Computed values

compound  case  theory  remark  ΔH_298 with respect to the isolated reactants [kJ mol⁻¹]
complex between the products Pt(CH3O)2F4 and HF of the gas-phase Pt(CH3O)F5 + CH3OH protolysis  total spin 1  ωB97M-V//ωB97X-D3(BJ)  not checked against measurements; a species has a lower, rearranged form; strong spin-orbit coupling is left out  -157.2
product complex of the gas-phase abstraction Ni(Me-amd)2 + OH → Ni(CH3NC(CH3)NCH2)(Me-amd) + H2O  doublet; Me-amd: N,N'-dimethylacetamidinate  ωB97M-V//ωB97X-D3(BJ)  not checked against measurements  -175.0
reactant complex of the gas-phase silylation Cu(iPr-amd) + SiH2Cl2 → Cu(SiHCl2) + HiPr-amd  singlet; HiPr-amd: N,N'-diisopropylacetamidine, iPr-amd: N,N'-diisopropylacetamidinate  r²SCAN-D4//ωB97X-D3(BJ)  not checked against measurements  -131.0
entrance-channel complex of the gas-phase RuF5 + GeH4 → RuHF4 + GeH3F exchange reaction  spin-3/2 state  ωB97M-V//ωB97X-D3(BJ)  not checked against measurements  -73.1
the reactant complex of the gas-phase protolysis VOCl3 + (CH3)2NNH2 → VO(CH3N(CH3)NH)Cl2 + HCl  singlet  PBE0-D3(BJ)//ωB97X-D3(BJ)  not checked against measurements  -64.3
reactant complex of the gas-phase protolysis NiCp2 + CH3C(O)OH → Ni(CH3C(O)O)Cp + CpH  total spin 1  r²SCAN-D4//ωB97X-D3(BJ)  not checked against measurements  -19.7
pre-reactive complex for the oxidative addition reaction RuCl2(CO)2 + SiH2Cl2 → Ru(SiH2Cl)Cl3(CO)2 in the gas phase  total electron spin 0  PBE0-D3(BJ)//ωB97X-D3(BJ)  not checked against measurements  -57.9
reactant complex of the gas-phase protolysis Ru(Me-amd)2(CO)2 + HN(CH3)2 → Ru(N(CH3)2)(Me-amd)(CO)2 + HMe-amd  singlet; HMe-amd: N,N'-dimethylacetamidine, Me-amd: N,N'-dimethylacetamidinate  PBE0-D3(BJ)//ωB97X-D3(BJ)  not checked against measurements  -41.3
the reactant complex of the gas-phase insertion BCl3 + GeH2 → BCl2GeH2Cl  singlet  ωB97M-V//ωB97X-D3(BJ)  not checked against measurements  -70.5
reactant complex of the gas-phase oxidative addition Ru(chd)(CO)2 + H2S → RuH(chd)(SH)(CO)2  singlet; chd: 1,3-cyclohexadiene  PW6B95-D3(BJ)//ωB97X-D3(BJ)  not checked against measurements  -80.5
the reactant complex of the gas-phase abstraction Ga(C2H5)3 + O → Ga(CH3CH)(C2H5)2 + OH  triplet  r²SCAN-D4//ωB97X-D3(BJ)  not checked against measurements  -189.8
an intermediate of the gas-phase ligand exchange GaF3 + SnCl4 → GaClF2 + SnCl3F  singlet, with both the old and the new bonds  PBE0-D3(BJ)//ωB97X-D3(BJ)  not checked against measurements  -71.6